Simulation summary

1. low-density amorphous InGaZnO$_4$ (5.53 g/cm³), In atom (bonded to 4 O; 2.90 Å from the defect) at an O vacancy holding one H (charge +1; as H on metal; the missing O was bonded to 3 In and 1 Zn; nearest metals In at 1.8 Å, In at 2.5 Å, In at 2.8 Å, In at 2.9 Å and Zn at 3.0 Å): r2SCAN (remark: not checked against measurements; a learned potential made the glass; without the cell's charged background, about 0.2 eV higher per unit of positive charge; with the core hole its sign may differ) In 1s BE shift (initial state only) vs. mean In BE of the defect-free film 0.34 eV, initial-state chemical shift of the In 1s XPS binding energy from the same atom's defect-free value 0.37 eV
2. amorphous In-Ga-Zn-O (In:Ga:Zn = 3:1:2), In atom (bonded to 5 O; to 6 O without the defect; 2.41 Å from the defect) at interstitial H (charge -1; as a hydroxyl; nearest metals In at 2.3 Å, In at 2.4 Å, In at 2.4 Å, In at 2.8 Å and In at 2.9 Å): r2SCAN (remark: not checked against measurements; a learned potential made the glass; it may ionize in a larger cell; metals trap two of the electrons, and in HSE06 such forms are almost never as stable as charge +1; without the cell's charged background, about 0.2 eV higher per unit of positive charge; with the core hole its sign may differ) In 1s BE shift (initial state only) vs. mean In BE of the defect-free film -0.10 eV, initial-state chemical shift of the In 1s XPS binding energy from the same atom's defect-free value 0.26 eV
3. amorphous In-Ga-Zn-O (In:Ga:Zn = 2:2:1), In atom (bonded to 5 O; to 6 O without the defect; 3.70 Å from the defect) at interstitial H (charge +1; as a hydroxyl; nearest metals Ga at 2.4 Å, In at 2.5 Å, Ga at 2.7 Å, Ga at 2.8 Å and In at 3.2 Å): r2SCAN (remark: not checked against measurements; a learned potential made the glass; without the cell's charged background, about 0.2 eV higher per unit of positive charge; with the core hole its sign may differ) In 1s BE shift (initial state only) vs. mean In BE of the defect-free film 0.34 eV, initial-state chemical shift of the In 1s XPS binding energy from the same atom's defect-free value 0.09 eV
4. amorphous In-Ga-Zn-O (In:Ga:Zn = 4:2:3), In atom (bonded to 6 O; to 5 O without the defect; 3.51 Å from the defect) at interstitial H (charge -1; as H on metal; nearest metals In at 1.8 Å, In at 2.0 Å, Ga at 2.1 Å, In at 2.6 Å and In at 3.5 Å): r2SCAN (remark: not checked against measurements; a learned potential made the glass; usually not the lowest form at this charge; without the cell's charged background, about 0.2 eV higher per unit of positive charge; with the core hole its sign may differ) In 1s BE shift (initial state only) vs. mean In BE of the defect-free film 0.17 eV, initial-state chemical shift of the In 1s XPS binding energy from the same atom's defect-free value -0.13 eV
5. a-InGaO (In:Ga = 2:1), In atom (bonded to 5 O; 2.92 Å from the defect) at interstitial H (charge -1; as a hydroxyl; nearest metals Ga at 2.4 Å, In at 2.6 Å, In at 2.6 Å, Ga at 2.8 Å and In at 2.9 Å): r2SCAN (remark: not checked against measurements; a learned potential made the glass; metals trap two of the electrons, and in HSE06 such forms are almost never as stable as charge +1; without the cell's charged background, about 0.2 eV higher per unit of positive charge; with the core hole its sign may differ) In 1s BE shift (initial state only) vs. mean In BE of the defect-free film 0.55 eV, initial-state chemical shift of the In 1s XPS binding energy from the same atom's defect-free value 0.21 eV
6. amorphous In-Ga-Zn-O (In:Ga:Zn = 10:1:1), In atom (bonded to 6 O; 3.84 Å from the defect) at an O vacancy (charge +2; the missing O was bonded to 3 In and 1 Zn; nearest metals Zn at 2.3 Å, In at 2.3 Å, In at 2.4 Å, In at 2.7 Å and Zn at 3.1 Å): r2SCAN (remark: not checked against measurements; a learned potential made the glass; without the cell's charged background, about 0.2 eV higher per unit of positive charge; with the core hole its sign may differ) In 1s BE shift (initial state only) vs. mean In BE of the defect-free film 0.28 eV, initial-state chemical shift of the In 1s XPS binding energy from the same atom's defect-free value 0.33 eV
7. amorphous In-Ga-Zn oxide (In:Ga:Zn = 2:1:1), In atom (bonded to 6 O; 2.61 Å from the defect) at interstitial H (charge -1; as a hydroxyl; nearest metals In at 2.6 Å, In at 2.6 Å, Ga at 2.6 Å, In at 3.0 Å and In at 3.1 Å): r2SCAN (remark: not checked against measurements; a learned potential made the glass; it may ionize in a larger cell; metals trap two of the electrons, and in HSE06 such forms are almost never as stable as charge +1; includes a lasting rearrangement of the glass; without the cell's charged background, about 0.2 eV higher per unit of positive charge; with the core hole its sign may differ) In 1s BE shift (initial state only) vs. mean In BE of the defect-free film -0.04 eV, initial-state chemical shift of the In 1s XPS binding energy from the same atom's defect-free value 0.21 eV
8. amorphous In$_2$O$_3$, In atom (bonded to 7 O; to 6 O without the defect; 2.79 Å from the defect) at interstitial H (charge -1; as a hydroxyl; nearest metals In at 2.4 Å, In at 2.5 Å, In at 2.6 Å, In at 2.8 Å and In at 3.1 Å): r2SCAN (remark: not checked against measurements; a learned potential made the glass; the structure isn't a minimum in HSE06; metals trap two of the electrons, and in HSE06 such forms are almost never as stable as charge +1; includes a lasting rearrangement of the glass; without the cell's charged background, about 0.2 eV higher per unit of positive charge; with the core hole its sign may differ) In 1s BE shift (initial state only) vs. mean In BE of the defect-free film 0.54 eV, initial-state chemical shift of the In 1s XPS binding energy from the same atom's defect-free value 0.20 eV
9. amorphous In-Ga-Zn oxide (In:Ga:Zn = 5:1:6), In atom (with a share of the trapped electrons; neighbours O at 2.10, 2.21, 2.26 and 2.60 Å; nearest metal In at 2.86 Å; 4.55 Å from the defect) at interstitial H (charge -1; as a hydroxyl; nearest metals Zn at 2.4 Å, Zn at 2.5 Å, In at 2.6 Å, In at 2.6 Å and In at 3.1 Å): r2SCAN (remark: not checked against measurements; a learned potential made the glass; it may ionize in a larger cell; metals trap two of the electrons, and in HSE06 such forms are almost never as stable as charge +1; includes a lasting rearrangement of the glass; without the cell's charged background, about 0.2 eV higher per unit of positive charge; with the core hole its sign may differ) In 1s BE shift (initial state only) vs. mean In BE of the defect-free film 0.45 eV, initial-state chemical shift of the In 1s XPS binding energy from the same atom's defect-free value -0.08 eV
10. amorphous In-Ga-Zn-O (In:Ga:Zn = 5:1:3), In atom (bonded to 6 O; 2.55 Å from the defect) at interstitial H (charge -1; as a hydroxyl; nearest metals Ga at 2.4 Å, Ga at 2.5 Å, In at 2.6 Å, Zn at 3.0 Å and In at 3.1 Å): r2SCAN (remark: not checked against measurements; a learned potential made the glass; it may ionize in a larger cell; metals trap two of the electrons, and in HSE06 such forms are almost never as stable as charge +1; includes a lasting rearrangement of the glass; without the cell's charged background, about 0.2 eV higher per unit of positive charge; with the core hole its sign may differ) In 1s BE shift (initial state only) vs. mean In BE of the defect-free film -0.13 eV, initial-state chemical shift of the In 1s XPS binding energy from the same atom's defect-free value -0.06 eV
11. amorphous In-Ga-Zn-O (In:Ga:Zn = 4:1:1), In atom (bonded to 5 O and 1 H; to 6 O without the defect; 1.93 Å from the defect) at an O vacancy holding one H (charge -1; as H on metal; the missing O was bonded to 2 In and 2 Ga; nearest metals Ga at 1.8 Å, Ga at 2.2 Å, In at 2.3 Å, In at 2.3 Å and Ga at 3.4 Å): r2SCAN (remark: not checked against measurements; a learned potential made the glass; the structure isn't a minimum in HSE06; it may ionize in a larger cell; metals trap two of the electrons, and in HSE06 such forms are almost never as stable as charge +1; without the cell's charged background, about 0.2 eV higher per unit of positive charge; with the core hole its sign may differ) In 1s BE shift (initial state only) vs. mean In BE of the defect-free film -0.10 eV, initial-state chemical shift of the In 1s XPS binding energy from the same atom's defect-free value 0.23 eV
12. amorphous In-Ga-Zn-O (In:Ga:Zn = 1:2:1), In atom (bonded to 5 O; 3.49 Å from the defect) at an O vacancy holding one H (charge -1; as H on metal; the missing O was bonded to 1 In, 2 Ga and 1 Zn; nearest metals Zn at 1.8 Å, In at 2.2 Å, Ga at 2.4 Å, Ga at 3.1 Å and Zn at 3.4 Å): r2SCAN (remark: not checked against measurements; a learned potential made the glass; it may ionize in a larger cell; metals trap two of the electrons, and in HSE06 such forms are almost never as stable as charge +1; without the cell's charged background, about 0.2 eV higher per unit of positive charge; with the core hole its sign may differ) In 1s BE shift (initial state only) vs. mean In BE of the defect-free film 0.12 eV, initial-state chemical shift of the In 1s XPS binding energy from the same atom's defect-free value 0.18 eV
13. amorphous In-Ga-Zn-O (In:Ga:Zn = 1:3:6), In atom (bonded to 6 O; to 5 O without the defect; 2.68 Å from the defect) at interstitial H (charge -1; as a hydroxyl; nearest metals Zn at 2.5 Å, Zn at 2.6 Å, In at 2.7 Å, Ga at 3.0 Å and Zn at 3.0 Å): r2SCAN (remark: not checked against measurements; a learned potential made the glass; it may ionize in a larger cell; metals trap two of the electrons, and in HSE06 such forms are almost never as stable as charge +1; includes a lasting rearrangement of the glass; without the cell's charged background, about 0.2 eV higher per unit of positive charge; with the core hole its sign may differ) In 1s BE shift (initial state only) vs. mean In BE of the defect-free film 0.41 eV, initial-state chemical shift of the In 1s XPS binding energy from the same atom's defect-free value 0.21 eV
14. amorphous In-Ga-Zn-O (In:Ga:Zn = 1:3:2), In atom (neighbours O at 2.07, 2.09, 2.14, 2.24 and 2.29 Å; nearest metal Zn at 3.02 Å), defect-free, melt-quenched sample 5: r2SCAN (remark: not checked against measurements; a learned potential made the glass) In 1s BE shift (initial state only) vs. mean In BE of the defect-free film -0.23 eV
15. a-InZnO (In:Zn = 1:1), In atom (bonded to 5 O; 3.94 Å from the defect) at an O vacancy holding two H (charge +2; as one H on metal and a hydroxyl; the missing O was bonded to 4 In; nearest metals In at 2.0 Å, In at 2.1 Å, In at 2.4 Å, In at 2.6 Å and In at 3.5 Å): r2SCAN (remark: not checked against measurements; a learned potential made the glass; without the cell's charged background, about 0.2 eV higher per unit of positive charge; with the core hole its sign may differ) In 1s BE shift (initial state only) vs. mean In BE of the defect-free film 0.30 eV, initial-state chemical shift of the In 1s XPS binding energy from the same atom's defect-free value 0.18 eV
16. amorphous In-Ga-Zn-O (In:Ga:Zn = 3:1:1), In atom (bonded to 5 O; 3.49 Å from the defect) at an O vacancy holding one H (charge -1; as H on metal; the missing O was bonded to 2 In and 1 Zn; nearest metals Ga at 1.1 Å, Zn at 1.8 Å, Zn at 2.0 Å, In at 3.3 Å and Zn at 3.4 Å): r2SCAN (remark: not checked against measurements; a learned potential made the glass; it may ionize in a larger cell; metals trap two of the electrons, and in HSE06 such forms are almost never as stable as charge +1; without the cell's charged background, about 0.2 eV higher per unit of positive charge; with the core hole its sign may differ) In 1s BE shift (initial state only) vs. mean In BE of the defect-free film 0.06 eV, initial-state chemical shift of the In 1s XPS binding energy from the same atom's defect-free value -0.28 eV
17. a-InGaO (In:Ga = 3:1), In atom (bonded to 5 O and 1 H; to 6 O without the defect; 1.94 Å from the defect) at an O vacancy holding one H (charge -1; as H on metal; the missing O was bonded to 1 In and 2 Ga; nearest metals Ga at 1.8 Å, In at 2.0 Å, Ga at 2.7 Å, Ga at 3.0 Å and Ga at 3.5 Å): r2SCAN (remark: not checked against measurements; a learned potential made the glass; it may ionize in a larger cell; metals trap two of the electrons, and in HSE06 such forms are almost never as stable as charge +1; without the cell's charged background, about 0.2 eV higher per unit of positive charge; with the core hole its sign may differ) In 1s BE shift (initial state only) vs. mean In BE of the defect-free film 0.19 eV, initial-state chemical shift of the In 1s XPS binding energy from the same atom's defect-free value -0.01 eV